Calculated properties

| Compound | Space group | System | Theory | Remark | Result |
|---|---|---|---|---|---|
| aluminum telluride | I41md | neutral vacancy on the tellurium sublattice (V_Te) (3-fold site), 40-atom cell, Te-rich | WC | doubtful: it includes the strain energy of another functional's geometry | ΔEf 2.58 eV |
| AuCu2Sn3 | P-3m1 | neutral vacancy on the tin sublattice (V_Sn) (site 1 of 3), 36-atom cell | r2SCAN+D3(BJ)-ATM | - | density of electronic states g(E) within roughly 0.4 eV on either side of the Fermi level 0.336 states/eV per atom |